Computed values

rev-vdW-DF2 predicts that CH2C(O)O* → CHC(O)O* + H* on Pt(111) has a breaking C-H bond distance at the TS of 1.52 angstrom, an absolute value of the transition-state imaginary frequency, frozen slab of 735 cm-1, a net Bader charge of the adsorbate at the transition state of -0.42 e and a zero-point energy correction to the forward activation energy of -0.14 eV.
rev-vdW-DF2 gives the dissociation of adsorbed CH3CH(CH3)NCHCH3 into adsorbed CH3CH(CH3)NCCH3 and H on Ni/Si-terminated NiSi(010) (b < a < c setting) a breaking C-H bond distance at the TS of 1.82 angstrom, an absolute value of the transition-state imaginary frequency, frozen slab of 229 cm-1, a net Bader charge of the adsorbate at the transition state of -1.18 e and a zero-point energy correction to the forward activation energy of -0.17 eV.
rev-vdW-DF2 predicts that the reaction Ir(EtCp)(chd)* → Ir(cyclo[C(CHCH3)CHCHCHCH])(chd)* + H* on Ir(211) precovered with 7.7 CO per nm² (1.82 nm² cell, chd: 1,3-cyclohexadiene) (remark: the barrier may be far too high, as the path may not begin at the reactant's lowest pose) has a breaking C-H bond distance at the TS of 1.71 angstrom, an absolute value of the transition-state imaginary frequency, frozen slab of 623 cm-1, a net Bader charge of the adsorbate at the transition state of 0.41 e and a zero-point energy correction to the forward activation energy of -0.10 eV.
rev-vdW-DF2 gives the reaction Rh(acac)(cod)* → Rh(cyclo[CH2CH2CHCHCH2CHCHCH])(acac)* + H* on Rh(211) precovered with 4.5 Si per nm² (1.78 nm² cell, acac: acetylacetonate, cod: 1,5-cyclooctadiene) a breaking C-H bond distance at the TS of 1.36 angstrom, an absolute value of the transition-state imaginary frequency, frozen slab of 378 cm-1, a net Bader charge of the adsorbate at the transition state of -1.17 e and a zero-point energy correction to the forward activation energy of -0.23 eV.
rev-vdW-DF2 predicts that the reaction Ta(Cp)* → Ta(cyclo[CCHCHCHCH])* + H* on Si-terminated TaSi2(10-12) precovered with 11.8 Si per nm² (cell cross-section 1.53 nm^2) has a breaking C-H bond distance at the TS of 2.02 angstrom, an absolute value of the transition-state imaginary frequency, frozen slab of 632 cm-1, a net Bader charge of the adsorbate at the transition state of 0.15 e and a zero-point energy correction to the forward activation energy of -0.20 eV.
rev-vdW-DF2 gives the surface reaction CH2CCH_ads → CHCCH_ads + H_ads on tetragonal MoSi2(110) terminated by both Mo and Si atoms a breaking C-H bond distance at the TS of 1.56 angstrom, an absolute value of the transition-state imaginary frequency, frozen slab of 814 cm-1, a net Bader charge of the adsorbate at the transition state of -2.39 e and a zero-point energy correction to the forward activation energy of -0.14 eV.